First-principles data

Cu2O in Pn-3m, (111) surface, 10.0 Å film / GGA-PBEsol / electron affinity: 4.44 eV; vs experiment: Cu2O (cuprite, Pn-3m): electron affinity = 3.1 eV (300 K, approximate value)
In₂NP in P3m1, No. 156, (11-20) surface, 5.8 Å thick film / HSE06 hybrid DFT / electron affinity: 4.40 eV
MgHfTiO₅ in C2/m, No. 12, (001) surface, 10.1 Å thick film / HSEsol / electron affinity: 3.47 eV
In₃PAsSb in Imm2, No. 44, (010) surface, 6.5 Å thick film / PW91 / electron affinity: 4.56 eV